Computed values

formula; case; theory; remark; reverse barrier [eV]
Ge(100)-(2×1), with one Cl on each dimer atom; "etch step (*Ge)2GeCl2 + H2O(g) → (*Ge)GeCl2(OH) + *GeH (H2O breaking the Ge-Ge back bond; once the site has reacted with 1 Cl2), 1.28 nm² cell"; r2SCAN+rVV10; "this method missed its lab check on barriers; a higher saddle may lie on the way; includes the strain of a crowded layer; the saddle covers only a later part of the step; the saddle covers only part of the step"; 0.68